DFT results

We ran DFT-r2SCAN on Sr2HfSnO6 in I4/m and found that its mean electron mass is 0.39 m_e.

When NaLaHf2O6 in P4/mmm (on the lattice of NaLaTi2O6) is calculated with PBE+U, the mean electron mass is 0.55 m_e.